compound; system; method; remark; result
Me-amd adsorbed on Al-terminated θ-CuAl2(001); Me-amd: N,N'-dimethylacetamidinate; optB88-vdW//rev-vdW-DF2; the same calculation in rev-vdW-DF2 missed its lab check; reaction energy to form it from the gases CH4, NH3 and H2 2.18 eV
CH on C-precovered Ir(111) (3.9 C/nm²); 1.03 nm² cell; r²SCAN+rVV10//rev-vdW-DF2; "the same calculation in rev-vdW-DF2 missed its lab check on clean surfaces; the search may have missed a lower arrangement of the layer"; "formation energy ΔEf with respect to gaseous CH4 and H2 0.93 eV; shift in adsorption energy vs. the clean surface (positive if weaker) 0.52 eV"
CH3O adsorbed on Mo(110) precovered with 6.2 Br per nm²; 1.12 nm² cell; optB88-vdW//rev-vdW-DF2; the same calculation in rev-vdW-DF2 missed its lab check on clean surfaces; "reaction energy to form it from the gases CH4, H2O and H2 -0.50 eV; shift in adsorption energy vs. the clean surface (positive if weaker) 0.14 eV"
interstitial F in amorphous In-Ga-Zn oxide (In:Ga:Zn = 2:1:1); at a site where it rests at charge -1 as a fluoride ion, with F bonded to In at 2.15 Å, Zn at 2.19 Å, Ga at 2.28 Å, In at 2.61 Å, Fermi level at the conduction band minimum, against ½F2; HSE06 (relaxed in HSE06); "a learned potential made the glass; not checked against measurements; one site in one model"; defect formation energy, q = -1 -3.10 eV
near-interface V_O, amorphous HfO2 on 1L MoS2; 5.2 Å into the amorphous HfO2 from interface 1, at a site bonded to 4 Hf, Fermi level at the VBM of monolayer MoS2, against O2 molecules; HSE06+D3(BJ); "one site in one model; not checked against measurements"; "formation energy (q = +1) 3.61 eV; formation energy (q = 0) 6.20 eV"
one excess H2O in molecular or dissociated (2 OH) form in a-InGaZnO4 with its density lowered to 5.53 g/cm³; at a site beside a void where it rests at charge 0 as two hydroxyls, with O bonded to Ga at 1.87 Å, Zn at 1.94 Å, and O bonded to Zn at 2.02 Å, Zn at 2.02 Å, In at 2.42 Å, Fermi level at the conduction band minimum, against water vapour; HSE06 (relaxed in HSE06); "a learned potential made the glass; not checked against measurements, and a related check on crystals missed; without dispersion; one site in one model; the glass itself moved as HSE06 relaxed it"; defect formation energy, q = 0 -1.06 eV
HCO on EtCp-precovered Ru(0001) (1.3 EtCp/nm²); 1.59 nm² cell; rev-vdW-DF2; "this method missed its lab check on clean surfaces; an adsorbed state may be short-lived"; reaction energy to form it from the gases CH4, H2O and H2 1.05 eV
an N vacancy near the interface of SiO2 on Si3N4; 1.1 Å into the amorphous SiO2 from interface 1, at a site bonded to 3 Si, Fermi level at the VBM of amorphous Si3N4, against N2 molecules; HISS; "one site in one model; probably a metastable form; not checked against measurements"; formation energy (q = 0) 4.40 eV
Cl_O in amorphous In-Ga oxide (In:Ga = 1:2); at an O site originally bonded to Ga at 1.82 Å, In at 2.10 Å, In at 2.21 Å, Fermi level at the conduction band minimum, against ½Cl2 and ½O2; HISS; "a learned potential made the glass; not checked against measurements; one site in one model; includes a lasting rearrangement of the glass"; defect formation energy, q = -1 2.43 eV
Cu(111) with adsorbed cyclo-CH2CH2CHCHCH2CHCHCH; -; r²SCAN+rVV10//rev-vdW-DF2; the same calculation in rev-vdW-DF2 missed its lab check; formation energy ΔEf with respect to gaseous CH4 and H2 8.82 eV
Al(CH3)2 adsorbed on Ni(111); -; optB88-vdW//rev-vdW-DF2; "the same calculation in rev-vdW-DF2 missed its lab check; some starts fell apart, so it may be short-lived"; formation energy E_f with respect to solid aluminum and gaseous CH4 and H2 -0.34 eV
O_i defect in amorphous In-Ga oxide, cation ratio In:Ga = 1:5; at a site where it rests at charge 0 as a peroxide ion, with O bonded to Ga at 1.89 Å, In at 2.19 Å, and O bonded to Ga at 1.92 Å, Ga at 1.99 Å, Fermi level at the conduction band minimum, against ½O2; HSE06 (relaxed in HSE06); "a learned potential made the glass; not checked against measurements, and a related check on crystals missed; one site in one model; a lower form of another sort isn't counted"; defect formation energy, q = -1 0.07 eV
interstitial O in amorphous In-Ga-Zn oxide (In:Ga:Zn = 1:4:1); at a site where it rests at charge 0 as a peroxide ion, with O bonded to Ga at 1.95 Å, Ga at 2.09 Å, and O bonded to Ga at 1.92 Å, Ga at 1.96 Å, Fermi level at the conduction band minimum, against ½O2; DD-PBE0; "a learned potential made the glass; not checked against measurements, and a related check on crystals missed; a single hole may be bound too weakly; one site in one model"; defect formation energy, q = -1 -0.51 eV
SiHCl adsorbed on the Si-terminated Mo5Si3(110) surface; -; RPBE//rev-vdW-DF2; the same calculation in rev-vdW-DF2 missed its lab check; reaction energy to form it from the gases SiH4, HCl and H2 -1.17 eV
CH3N(C)CH2CH2N(C)CH3 adsorbed on Al/Co-terminated CoAl(110); -; optB88-vdW//rev-vdW-DF2; the same calculation in rev-vdW-DF2 missed its lab check; reaction energy to form it from the gases CH4, NH3 and H2 5.08 eV
atomic Ti adsorbed on Si-terminated TiSi(210) (axes b < c < a); -; r²SCAN+rVV10//rev-vdW-DF2; the same calculation in rev-vdW-DF2 missed its lab check; formation energy referenced to solid Ti 0.99 eV
Ti(C6H6) adsorbed on Si-terminated C54-TiSi2(111) precovered with 17.6 Si per nm²; 1.82 nm² cell; rev-vdW-DF2; "this method missed its lab check on clean surfaces; the surface itself rearranges; the layer rearranges into a lower form than its reference; an adsorbed state may be short-lived; the layer is metastable"; formation energy E_f with respect to solid titanium and gaseous CH4 and H2 4.27 eV
atomic C adsorbed on Sc/Si-terminated ScSi(010) (axes c < a < b); -; RPBE//rev-vdW-DF2; the same calculation in rev-vdW-DF2 missed its lab check; formation energy ΔEf with respect to gaseous CH4 and H2 2.67 eV
Rh(CH3)F5 adsorbed on the Rh(111) surface; -; RPBE//rev-vdW-DF2; "the same calculation in rev-vdW-DF2 missed its lab check; some starts fell apart, so it may be short-lived"; E_form using solid Rh and CH4, HF and H2 gases as references 3.97 eV
adsorbed Mo(HBr)(NH2) on β-phase Mo2N(001) with a mixed Mo–N termination; -; r²SCAN+rVV10//rev-vdW-DF2; the same calculation in rev-vdW-DF2 missed its lab check; E_form using solid Mo and HBr, NH3 and H2 gases as references -0.15 eV
O_i defect in amorphous Ga-Zn oxide, cation ratio Ga:Zn = 1:5; at a site where it rests at charge 0 as a peroxide ion, with O bonded to Zn at 1.94 Å, Zn at 2.00 Å, and O bonded to Zn at 1.96 Å, Zn at 1.97 Å, Fermi level at the conduction band minimum, against ½O2; DD-PBE0; "a learned potential made the glass; not checked against measurements, and a related check on crystals missed; one site in one model"; "defect formation energy, q = 0 0.71 eV; defect formation energy, q = -2 -2.48 eV"
F_O in amorphous In-Ga oxide (In:Ga = 3:1); at an O site originally bonded to In at 2.13 Å, In at 2.21 Å, In at 2.31 Å, In at 2.64 Å, Fermi level at the conduction band minimum, against ½F2 and ½O2; HSE06 (relaxed in HSE06); "a learned potential made the glass; not checked against measurements; one site in one model"; defect formation energy, q = +1 -1.85 eV
CCHCHCC(ads) on Al3Sc(111) with Al/Sc termination; -; r²SCAN+rVV10//rev-vdW-DF2; the same calculation in rev-vdW-DF2 missed its lab check; formation energy ΔEf with respect to gaseous CH4 and H2 7.68 eV
F_i defect in amorphous In-Ga oxide, cation ratio In:Ga = 2:1; at a site where it rests at charge -1 as a fluoride ion, with F bonded to Ga at 2.04 Å, In at 2.41 Å, In at 2.49 Å, Fermi level at the conduction band minimum, against ½F2; DD-PBE0; "a learned potential made the glass; not checked against measurements; one site in one model"; defect formation energy, q = -1 -3.22 eV
an O vacancy near the interface of amorphous SiO2 on amorphous InGaZnO4; 5.6 Å into the amorphous SiO2 from interface 2, at a site bonded to 2 Si, Fermi level at the VBM of amorphous InGaZnO4, against O2 molecules; hybrid DFT (HSE06); "one site in one model; not checked against measurements"; "formation energy (q = +1) 4.12 eV; formation energy (q = 0) 4.76 eV"
interstitial F in amorphous In-Ga-Zn oxide (In:Ga:Zn = 3:1:1); at a site where it rests at charge -1 as a fluoride ion, with F bonded to In at 2.20 Å, In at 2.23 Å, Zn at 2.25 Å, Fermi level at the conduction band minimum, against ½F2; HISS; "a learned potential made the glass; not checked against measurements; one site in one model"; defect formation energy, q = -1 -3.11 eV
F interstitial in amorphous In-Ga-Zn-O (In:Ga:Zn = 1:1:2); at a site where it rests at charge -1 as a fluoride ion, with F bonded to Ga at 1.90 Å, In at 2.22 Å, Fermi level at the conduction band minimum, against ½F2; hybrid DFT (HSE06); "a learned potential made the glass; not checked against measurements; one site in one model; includes a lasting rearrangement of the glass"; defect formation energy, q = -1 -2.99 eV
O interstitial in amorphous In-Ga-Zn-O (In:Ga:Zn = 3:2:1); mean over sites, Fermi level at the conduction band minimum, against ½O2; hybrid DFT (HSE06); "a learned potential made the glass; not checked against measurements, and a related check on crystals missed"; "defect formation energy, q = 0 0.91 eV; defect formation energy, q = -2 -0.70 eV"
CH3C(CH)CH2 adsorbed on the Si-terminated (10-11) surface of hexagonal MoSi2; -; RPBE//rev-vdW-DF2; the same calculation in rev-vdW-DF2 missed its lab check; formation energy ΔEf with respect to gaseous CH4 and H2 4.15 eV
N_O in amorphous In-Zn oxide (In:Zn = 1:3); at an O site originally bonded to Zn at 1.92 Å, Zn at 2.15 Å, In at 2.17 Å, In at 2.43 Å, Fermi level at the conduction band minimum, against ½N2 and ½O2; DFT (r2SCAN); "a learned potential made the glass; not checked against measurements, and a related check on crystals missed; a single hole may be bound too weakly; one site in one model; includes a lasting rearrangement of the glass"; defect formation energy, q = 0 4.61 eV
CH3C(CH)CH2 adsorbed on Al/Ir-terminated IrAl(110); -; r²SCAN+rVV10//rev-vdW-DF2; the same calculation in rev-vdW-DF2 missed its lab check; formation energy ΔEf with respect to gaseous CH4 and H2 3.50 eV
TiF adsorbed on Al-terminated γ-TiAl(110); -; optB88-vdW//rev-vdW-DF2; the same calculation in rev-vdW-DF2 missed its lab check; formation energy E_f with respect to solid titanium and gaseous HF and H2 -1.74 eV